[r²SCAN] Mg3ZnO4 (space group P4/mmm): centre of the most intense infrared absorption band = 345 cm⁻¹, IR intensity of the most intense mode = 2039 km/mol, summed IR intensity ΣI_IR = 4899 km/mol, maximum polar LO phonon wavenumber = 694 cm⁻¹